AsBrZr (P3m1, No. 156), nanosheet, 1 layer / LDA (remark: doubtful) / electron affinity (EA) 4.0 eV
NbO₁₀TaV₂ (Pm, No. 6) / PBE+U / me* 1.59 m₀
chalcopyrite AgGaS₂, As substituting for S, 1 in 16 / r2SCAN / computed largest eigenvalue gap in the neighborhood of the Fermi level 0.938 eV / computed energy gap between occupied and unoccupied states 0.460 eV; vs experiment: undoped AgGaS2 (I-42d): band gap 2.7 eV
Al2B3N5 (R3m), Pb substituting for Al (site 2 of 2), 1 in 8 / r2SCAN / cell spin magnetic moment 1.002 Bohr magnetons / largest on-site spin moment 0.283 Bohr magnetons
GeO₄Sn(1 0 0) surface (P-42₁m, No. 113), 6.9 Å film / LDA / electron affinity (EA) 6.4 eV
CN₃Ti₄ (P4/mmm, No. 123) / PBE / DOS near EF (about ±0.2 eV) 0.400 states/eV per atom
rock-salt NTi(1 1 0) surface (Fm-3m, No. 225), 9.0 Å film / PBEsol (remark: doubtful: it includes the strain energy of another functional's geometry) / surface formation energy 2.9 J/m2
Ni₂Y (Fd-3m, No. 227) / PBE / computed energy band gap 0.0 eV
C₂Si (P-3m1, No. 164) / WC (remark: doubtful: the gap is so narrow that the bands may be crossed or inverted) / computed lowest direct bandgap 2.152 eV
La₂O₂Te(1 0 1) surface (I4/mmm, No. 139), 3.9 Å film / PBE / electron affinity (EA) 1.4 eV
CSi₆Sn₅ (Cm, No. 8) / r2SCAN (remark: doubtful: it includes the strain energy of another functional's geometry) / formation energy per atom 0.3 eV per atom
CHfN₂Zr₂(10-10) surface (P-3m1, No. 164), 8.4 Å film / r2SCAN / DOS near EF (about ±0.2 eV) 0.338 states/eV per atom